First-principles data

compound & space group & case & functional & remark & result \\
\hline
the aqueous cleavage of the Nb-O bond of NbO(OH)2-ONbO(OH)2 (a cluster model of Nb2O5) by HF & - & 3 further explicit waters, etchant at 1 mol/L, a path on which the metal first binds the new group & r2SCAN-D4/SMD//B3LYP-D4 & this method missed its lab check; a lower path may exist; the metal has fewer neighbors than in many solids, so may react far more easily than its film; the metal may hold too few waters; ωB97M-V's barriers on metals are below measured ones; forms with a further bridge, which can be much lower, were left out & overall free-energy barrier ΔG‡ (25 °C, largest climb from the reactants or any earlier minimum, even an off-pathway one) 68.5 kJ/mol; decadic logarithm of the Eyring–Polanyi rate per bond in s⁻¹ at 25 °C with etchant at 1 mol dm⁻³ 0.8 \\
amorphous 4:1:1 indium-gallium-zinc oxide & - & O atom (neighbours In at 2.04 Å (which has 5 O), In at 2.08 Å (5 O), In at 2.11 Å (5 O)), defect-free quenched configuration #2, spectral broadening 1 eV, measured ZnO peak used as the energy calibration standard & LAK with a full core hole on r2SCAN geometries & such values missed their lab check; a learned potential made the glass & onset energy of the oxygen K-edge NEXAFS spectrum at the 0.25 Mb level 531.52 eV; centre of gravity of the oxygen K-edge X-ray absorption spectrum over 528–548 eV 538.40 eV; O K-edge XANES peak energy (peak 1 of 4) 533.4 eV; O K-edge XAS peak position (peak 2 of 4) 536.8 eV; energy of the 3rd of 4 peaks in the O K-edge XAS spectrum 541.3 eV; E$_{peak}$ (O K-edge XAS, peak 4 of 4) 544.5 eV \\
beta-N$_4$Si$_3$ & - & germanium substitutional on silicon neighboring a nitrogen-site vacancy, N site surrounded by 3 Si atoms averaging 1.74 Å away, m$_{tot}$(q = -1) = 0 μB, m$_{tot}$(q = -2) = 1 μB, q = -1 not in its ground-state configuration & HSE06 & - & ΔQ (-1/-2) 1.98 amu^½ Å; maximum displacement of any atom between the q = -1 and q = -2 geometries 0.20 Å \\
the gas-phase reaction ScCp2(OEt) → ScCp2 + OEt & - & - & a collision-limit estimate on CCSD(T)//PBE0-D3(BJ) & not checked against measurements & log10 of an upper bound on the high-pressure rate constant in s⁻¹ at 200 °C -30.6; log10 of an upper bound on the high-pressure rate constant in s⁻¹ at 300 °C -21.8; log10 of an upper bound on the high-pressure rate constant in s⁻¹ at 400 °C -15.6 \\
bare RuAl(110) & - & Ru atom (bonded to 6 C, and to 2 Al and 2 Ru of the surface) of intact adsorbed (2,4-dimethylpentadienyl)(ethylcyclopentadienyl)ruthenium, coverage 1.00 per nm² & r2SCAN+rVV10 & partly dissociated, with a bond stretched by over 18% & z coordinate relative to the highest non-hydrogen atom of the slab without adsorbate 2.1 Å \\
palladium cluster (n = 6) on a bare AlN(10-10) substrate & - & unreacted with the surface & HSE06+D3(BJ)//r2SCAN+rVV10 & the same calculation in r2SCAN+rVV10 missed its lab check; a larger cell may hold a lower, longer shape; the program warned about an electronic state & energy of the heaped or upright form less the flat-lying form 0.04 eV \\
InGaZnO$_4$ (amorphous, quench rate = 3 K/ps) & - & O atom (bonded to 1 In, 1 Ga and 1 Zn; to 2 Ga and 1 Zn without the defect; 3.03 Å from the defect) at an O vacancy (charge 0; the missing O was bonded to 1 In, 1 Ga and 1 Zn; nearest metals In at 1.7 Å, Zn at 2.0 Å, Ga at 2.1 Å, Zn at 2.8 Å and Ga at 3.1 Å) & r2SCAN & such values missed their lab check; a learned potential made the glass; it may ionize in a larger cell & ¹⁷O quadrupole coupling C_Q (eQV_zz/h) 5.49 MHz; electric field gradient asymmetry parameter 0.38 \\
HfSi$_2$ & Cmcm & 0.2 atomic percent excess hafnium & r2SCAN + transition-state theory with r2SCAN vibrations & this method missed its lab check on diffusion in compounds; a lower path may exist & Arrhenius activation energy of the b-axis mass-transport diffusion coefficient of complete formula units (not a tracer coefficient) at 300 °C 3.75 eV; base-10 logarithm of the formula-unit diffusion coefficient for net, non-tracer transport along [010], in cm²/s, at 100 °C -56.5; base-10 logarithm of the formula-unit diffusion coefficient for net, non-tracer transport along [010], in cm²/s, at 300 °C -38.8; base-10 logarithm of the formula-unit diffusion coefficient for net, non-tracer transport along [010], in cm²/s, at 400 °C -33.9; pre-exponential factor of the net-transport (non-tracer) diffusion coefficient of whole formula units along the b axis 2e-06 cm²/s; activation volume of the effective mass-transport diffusion coefficient of complete formula units, non-tracer, ∥ b -1.57 atomic volumes \\
transition state of the gas-phase ligand exchange RhCp(CO)2 + AlH3 → RhH(CO)2 + AlH2Cp & - & along the singlet reaction coordinate & ωB97X-D3(BJ) & - & r(Rh–C) for the bond being broken 2.18 Å; Mayer bond order of the breaking Rh–C bond 0.97; r(Al–H) for the bond being broken 1.93 Å; Mayer bond order of the breaking Al–H bond 0.31; Rh-H distance (forming bond) 1.64 Å; Mayer bond order of the forming Rh-H bond 0.62 \\
vacancy of O at the head-to-tail 90° domain wall on (011) in polar orthorhombic (Pca21) HfO2 & - & a twin that exchanges b and c, by the operation (a,c,b), charge 0, defect at (0.25, 0.75, 0.75) of the non-polar parent's cell, 3-fold O site, one defect per 74 Å² of wall, wall moving with oxygen staying in its cation tetrahedron & r2SCAN+rVV10 & not checked against measurements & energy barrier for moving the defect-free domain wall over the same wall area 0.069 eV \\
Si(111), with one H on each top Si atom & - & etch step (*Si)GeF3 + HF(g) + H2O(g) → *SiH + GeF4(g) + H2O(g) (HF breaking the last Ge-Si back bond, with H2O as the proton's relay), 1.15 nm² cell & HSE06-D3(BJ)//r2SCAN+rVV10 & r2SCAN+rVV10 missed its lab check on barriers & reaction barrier with respect to the adsorbed reactant 2.13 eV; transition-state energy relative to the separated reactants 1.26 eV; activation energy of the reverse reaction, measured from the adsorbed products 1.41 eV \\
substitutional silver impurity on a host site 3.9 Å below the stepped (10-15) face of ruthenium & - & - & BEEF-vdW on rescaled rev-vdW-DF2 geometries & the same calculation in rev-vdW-DF2 missed its lab check on pure metals & energy to replace one ruthenium atom with silver using the elemental solids as reservoirs 1.77 eV \\